First-principles data

| Compound | Symmetry | System | Method | Result | expt. |
|---|---|---|---|---|---|
| InP | - | neutral O interstitial defect, 32-atom host supercell | GW (G₀W₀@r²SCAN) | calculated width of the largest electronic gap close to EF 1.135 eV; calculated energy separation between the highest filled and lowest empty states 1.135 eV | undoped InP (cubic (-43m), F-43m): band gap 1.35 eV |
| CoBiAsO5 | P-1 | Sn substituting for Bi, 1 in 4 | HSE06 | calculated width of the largest electronic gap close to EF 1.857 eV; calculated energy separation between the highest filled and lowest empty states 1.650 eV; net spin magnetic moment per cell 13 μ_B; highest spin moment of any atom 2.706 μ_B | - |